First-principles data

compound, space group, system, theory, result
BaAlCuTe2Se, "Cmc2_1, #36", -, r²SCAN, orientationally averaged effective hole mass (harmonic average) 0.779 mₑ
Ba4SbTe2F, "I4/mmm, #139", -, PET-MAD-S 1.6+D3(BJ) (machine-learned potential), volume 40 Å³/atom
anticotunnite dilithium oxide, -, -, HSE, computed direct band gap 7.483 eV; median optical transition energy 11.38 eV
TlGeBiI6, P312, on the lattice of CsGeBiI6, B1WC, computed direct band gap 2.869 eV